{"formula": "GaN(10-10) with coadsorbed OH and H, one on each first-layer Ga and N atom, respectively", "case": "N atom (in C8H25HfN4; bonded to H, 2 C and Hf) of reacted Hf(NMe2)4 (split into C6H18HfN3 (on O) and C2H7N (with H from the slab, with no bond to the surface)), surface coverage 1.01 nm⁻²", "xc": "r2SCAN on r2SCAN+rVV10 geometries", "remark": "other products may be lower", "Bader charge on N in the ground state [e]": -1.18, "final-state Bader charge of N, including the core-hole charge [e]": -1.18, "adsorbate's uptake of Bader electrons in response to core ionisation (overstates the charge transfer)": 0.09}
{"formula": "Au (gold)", "sg": "Fm-3m", "case": "pure shear stress on the (111) plane in the [1-10] direction", "xc": "r²SCAN", "E_strain at shear strain γ = 1.4% [meV per atom]": 0.1, "E_strain at shear strain γ = 3.5% [meV per atom]": 0.8, "E_strain at shear strain γ = 5.2% [meV per atom]": 1.7, "E_strain at shear strain γ = 6.1% [meV per atom]": 2.3, "E_strain at shear strain γ = 7% [meV per atom]": 2.9, "E_strain at shear strain γ = 8.3% [meV per atom]": 3.8}
{"formula": "amorphous indium gallium zinc oxide with an atomic ratio of In:Ga:Zn = 1:1:4", "case": "O atom (neighbours Ga at 1.91 Å (which has 4 O), Ga at 1.98 Å (4 O), Zn at 2.03 Å (4 O), In at 2.29 Å (5 O); 3.05 Å from the defect) at an O vacancy (charge +2; the missing O was bonded to 2 In and 2 Zn; nearest metals Zn at 2.2 Å, Zn at 2.2 Å, Ga at 2.7 Å, In at 2.8 Å and In at 2.9 Å)", "xc": "HSE06 ΔSCF on r2SCAN geometries", "remark": "not checked against measurements; a learned potential made the glass; without the cell's charged background, about 0.2 eV higher per unit of positive charge", "O 1s binding energy relative to the average for oxygen in the defect-free film [eV]": 0.83}
{"formula": "gas-phase reaction between GeH4 and atomic F yielding GeH3 and HF by abstraction", "xc": "PW6B95-D3(BJ)//ωB97X-D3(BJ)", "enthalpy of reaction at 298 K [kJ mol⁻¹]": -203.6}
{"formula": "In-Ga-O in the amorphous phase (In:Ga at. ratio 2:1)", "case": "Ga atom (bonded to 6 O at 1.90 to 2.21 Å), non-defective cell, melt-quench realization 6", "xc": "HSE06 on r2SCAN geometries", "remark": "such values missed their lab check; a learned potential made the glass", "⁷¹Ga NMR quadrupolar coupling parameter C_Q [MHz]": 16.9}
{"formula": "reaction Ir(MeCp)(chd)* → Ir(MeCp)* + chd* on Ir(111) precovered with 3.7 NH per nm²", "case": "1.61 nm² cell, chd: 1,3-cyclohexadiene", "xc": "optB88-vdW//rev-vdW-DF2", "remark": "the same calculation in rev-vdW-DF2 missed its lab check on clean surfaces' barriers; the layer has a lower arrangement that the search missed; the search may have missed a lower arrangement of the layer; the path may rise further; only an estimate, as no saddle converged", "intrinsic activation energy of the surface step, from the adsorbed reactant [eV]": 0.98, "ETS − E(gas-phase reactant) [eV]": -0.15}
{"formula": "Q³ α-cristobalite SiO2(101) surface (4.9 SiOH nm⁻²)", "case": "band of the O-H stretch of OH bonded to Hf (the higher in wavenumber of 2 such; one mode per cell) at the reacting site after the step Hf-O-H* + Ti(OMe)4 → Hf-O-Ti(OMe)3* + MeOH (earlier: HfCl4 binds at O-H and loses Cl as HCl, then H2O replaces the grafted group's Cl with OH, releasing HCl (three times)), simulation cell of 1.6 nm²", "xc": "PBEsol", "remark": "the product may have lower forms", "avg. bond length (stretching bonds) [Å]": 0.967}
{"formula": "Li-P codoped zincblende AlN with 8.33% and 8.33% of the cations replaced, respectively", "case": "relaxed lattice parameters and positions (zero stress), one Al40Li4P4N48 SQS, no configurational averaging", "xc": "LDA", "remark": "not checked against measurements", "a-axis lattice parameter [Å]": 4.324}
{"formula": "Ti2N (dititanium nitride)", "sg": "P4_2/mnm", "case": "Sb-on-N substitution, rich limits from the elemental reference phases or the onset of spontaneous vacancy formation, neglecting secondary compound phases", "xc": "RPBE on r2SCAN geometries", "remark": "not checked against measurements", "Sb impurity formation energy in the Ti-rich limit, referenced to bulk Sb [eV]": 4.55, "Sb impurity formation energy in the N-rich limit, referenced to bulk Sb [eV]": 8.11}
{"formula": "TiN(111), with a full layer of NH in the places of the next N", "case": "Hf atom (bonded to 4 F, and to 3 N of the surface) of intact adsorbed HfF4, coverage 1.08 per nm²", "xc": "PBEsol ΔSCF on r2SCAN+rVV10 geometries", "remark": "its lab check passed, but had no case like this; an idealized termination; its calibration, in a metal, may not carry over; less sure for a transition metal in a compound", "EB(Hf 4f7/2) (EF = 0, calibrated to one experimental line) [eV]": 15.98}
{"formula": "alpha-tin monoxide", "case": "N-on-O substitution, charge -1, S4 but nearly D2d symmetry, local vibrational mode: the only one, 2-fold degenerate", "xc": "PBEsol at r2SCAN's lattice", "remark": "its lab check passed, but had no case like this", "harmonic vibrational wavenumber [cm-1]": 545}
{"formula": "Si (silicon)", "case": "complex formed by substitutional Au and substitutional Sb, charge +1, spin 1/2, about Cs symmetry, nucleus: Si with 3 Si at 2.31 to 2.40 Å and 1 Au at 2.41 Å, 4.02 Å from the atom with the most spin, mean of 2 alike", "xc": "PBEsol on HSE06 geometries", "remark": "the ground state is unsure", "∫(ρ↑ − ρ↓) dV over the atom's Voronoi cell [electrons]": 0.049}